Simulation summary

- near-interface Ga dangling bond (N3 backbonds) + OH, SiO₂ on polar Al₀.₂₅Ga₀.₇₅N, interface 1: metal-face Al₀.₂₅Ga₀.₇₅N(0001)/SiO₂, 0.6 Å into Al₀.₂₅Ga₀.₇₅N: HISS (remark: one site in one model; the site was built around H, so may be tight; a lower structure may be missing; the passivant also bonds to other atoms; not checked against measurements) passivation reaction energy (negative if exothermic) exchanging atoms with O2 molecules and H2 molecules (Fermi level at mid-gap of Al0.25Ga0.75N) -3.23 eV, passivation reaction energy (negative if exothermic) from H2O, releasing 1/2 H2 (Fermi level at mid-gap of Al0.25Ga0.75N) -0.47 eV
- a Ga dangling bond (backed by three As) with added OH near the interface of Al2O3 on In0.5Ga0.5As(110), 1.1 Å into the In0.5Ga0.5As from interface 1, the upper (110) face of In0.5Ga0.5As against Al2O3: HISS (remark: one site in one model; the site was built around H, so may be tight; a lower structure may be missing; the passivant also bonds to other atoms; not checked against measurements) passivation reaction energy (negative if exothermic) exchanging atoms with O2 molecules and H2 molecules (Fermi level at mid-gap of In0.5Ga0.5As) -3.72 eV, passivation reaction energy (negative if exothermic) from H2O, releasing 1/2 H2 (Fermi level at mid-gap of In0.5Ga0.5As) -0.96 eV
- a Ge dangling bond (backed by three Ge) with added OH near the interface of HfO2 on Ge(001), 0.4 Å into the Ge from interface 1, the upper (001) face of Ge against HfO2: DFT (r2SCAN) (remark: one site in one model; the site was built around H, so may be tight; a lower structure may be missing; the passivant also bonds to other atoms; includes a wider rearrangement of the stack; not checked against measurements) passivation reaction energy (negative if exothermic) exchanging atoms with O2 molecules and H2 molecules (Fermi level at mid-gap of Ge) -2.82 eV, passivation reaction energy (negative if exothermic) from H2O, releasing 1/2 H2 (Fermi level at mid-gap of Ge) -0.33 eV
- a C dangling bond (backed by three Si, a C adatom over a second-layer C) with added OH near the interface of SiO2 on the polar faces of 4H-SiC, 0.4 Å into the amorphous SiO2 from interface 1, the Si face, (0001), of 4H-SiC against SiO2: hybrid DFT (HSE06) (remark: one site in one model; the site was built around H, so may be tight; a lower structure may be missing; its depth differs with its charge; not checked against measurements) passivation reaction energy (negative if exothermic) exchanging atoms with O2 molecules and H2 molecules (Fermi level at mid-gap of 4H-SiC) -2.86 eV, passivation reaction energy (negative if exothermic) from H2O, releasing 1/2 H2 (Fermi level at mid-gap of 4H-SiC) -0.24 eV